{"compound": "KYGeS3", "space_group": "P2_1/m", "method": "r2SCAN+rVV10", "hull distance [meV per atom]": 62, "cohesive energy Ec [eV/atom]": 4.62, "volumetric mass density [g/cm^3]": 3.12}